DFT results

With PBEsol on HSE06 geometries, we obtain for the La–H complex (La_Hf–H_i) in HfO4Zr (space group #7) (polar orthorhombic phase, Hf and Zr in alternate (001) planes, charge -1, spin 1/2, about C1 symmetry, nucleus: H with 1 O at 1.02 Å, 1 Hf at 2.42 Å and 1 La at 2.46 Å, part of the defect, 2.63 Å from the atom with the most spin) (remark: this charge is never the stable one) an isotropic hyperfine constant a of the ¹H nucleus of 35.2 MHz, an axial component b of the ¹H hyperfine tensor (with A∥ = a + 2b) of 15.9 MHz and a N↑ − N↓ in the atom's Voronoi cell of 0.215 electrons. With hybrid DFT (HSE06), we obtain for the Mg–H complex (Mg_B–H_i) in BN (space group #216) (charge -1, spin 1/2, about C3v symmetry, nucleus: H with 3 B at 1.61 Å, 1 Mg at 1.67 Å and 3 N at 1.83 Å, part of the defect and with the most spin) (remark: this charge is never the stable one) an isotropic hyperfine constant a of the ¹H nucleus of 1333 MHz, an axial component b of the ¹H hyperfine tensor (with A∥ = a + 2b) of 1.63 MHz, a N↑ − N↓ in the atom's Voronoi cell of 0.510 electrons, a PAW-sphere s spin population of the atom of 0.333 electrons and a local p-channel spin population (PAW-sphere projection) of 0.003 electrons. With hybrid DFT (HSE06), we obtain for the Hf–H complex (Hf_Al–H_i) in alpha-Al2O3 (charge +1, spin 1/2, about C1 symmetry, nucleus: H with 2 O at 1.78 to 2.03 Å, 1 Hf at 1.92 Å and 1 Al at 1.93 Å, part of the defect and with the most spin) (remark: this charge is never the stable one) an isotropic hyperfine constant a of the ¹H nucleus of 1187 MHz, an axial component b of the ¹H hyperfine tensor (with A∥ = a + 2b) of 13.0 MHz, a N↑ − N↓ in the atom's Voronoi cell of 0.581 electrons, a PAW-sphere s spin population of the atom of 0.309 electrons and a local p-channel spin population (PAW-sphere projection) of 0.004 electrons. With r²SCAN on HSE06 geometries, we obtain for the F–H complex (F_O–H_i) in rock-salt MgO (charge +1, spin 1/2, about C3v symmetry, nucleus: H with 4 Mg at 1.89 to 2.00 Å, 3 O at 1.92 to 1.93 Å and 1 F at 1.98 Å, part of the defect and with the most spin) (remark: this charge is never the stable one) an isotropic hyperfine constant a of the ¹H nucleus of 1145 MHz, an axial component b of the ¹H hyperfine tensor (with A∥ = a + 2b) of 0.72 MHz and a N↑ − N↓ in the atom's Voronoi cell of 0.496 electrons. Calculations on interstitial H next to interstitial H in ZrSiO4 (space group I41/amd) (charge -1, spin 1/2, about C1 symmetry, nucleus: H with 1 H at 0.74 Å and 1 Zr at 2.29 Å, part of the defect, 2.74 Å from the atom with the most spin) with r²SCAN on HSE06 geometries (remark: this charge is never the stable one) yield an isotropic hyperfine constant a of the ¹H nucleus of 11.9 MHz, an axial component b of the ¹H hyperfine tensor (with A∥ = a + 2b) of -3.97 MHz and a N↑ − N↓ in the atom's Voronoi cell of 0.032 electrons. Calculations on B on Si's site next to interstitial H in HfSiO4 (space group I41/amd) (charge +1, spin 1/2, about C1 symmetry, nucleus: H with 1 O at 0.98 Å and 1 Hf at 2.55 Å, part of the defect, 2.71 Å from the atom with the most spin) with r²SCAN on HSE06 geometries yield an isotropic hyperfine constant a of the ¹H nucleus of 0.24 MHz, an axial component b of the ¹H hyperfine tensor (with A∥ = a + 2b) of 2.78 MHz and a N↑ − N↓ in the atom's Voronoi cell of 0.000 electrons. With DD-PBE0 on HSE06 geometries, we obtain for Hf on Y's site next to interstitial H in cubic Y2O3 (space group Ia-3) (charge -1, spin 1/2, on the Y site with 6 O at a mean 2.28 Å, about C1 symmetry, nucleus: H with 4 Y at 2.28 to 2.37 Å and 5 O at 2.54 to 2.61 Å, part of the defect, 4.23 Å from the atom with the most spin) an isotropic hyperfine constant a of the ¹H nucleus of 0.11 MHz, an axial component b of the ¹H hyperfine tensor (with A∥ = a + 2b) of 0.40 MHz and a N↑ − N↓ in the atom's Voronoi cell of 0.000 electrons. Calculations on the Y–H complex (Y_Hf–H_i) in HfO2 (space group #29) (charge -1, spin 1/2, about C1 symmetry, nucleus: H with 1 O at 1.53 Å, 2 Hf at 2.18 to 2.39 Å and 1 Y at 2.39 Å, part of the defect and with the most spin) with PBEsol on HSE06 geometries (remark: this charge is never the stable one; the electron may be partly the host's own) yield an isotropic hyperfine constant a of the ¹H nucleus of 682 MHz, an axial component b of the ¹H hyperfine tensor (with A∥ = a + 2b) of 7.35 MHz and a N↑ − N↓ in the atom's Voronoi cell of 0.430 electrons.